Simulation summary

When the (010) surface of Pr3PtP2 in Cmcm is calculated with learned potential, on a structure that it relaxed and DFT didn't, the E_ads(H) from an ML potential on its own relaxed geometry without DFT relaxation is -0.46 eV, the E_ads of CH3 (MLIP energy and geometry, no DFT relaxation) is 0.56 eV and the MLIP adsorption energy of H relative to that of CH3 (MLIP-relaxed structure, no DFT relaxation) is -1.01 eV.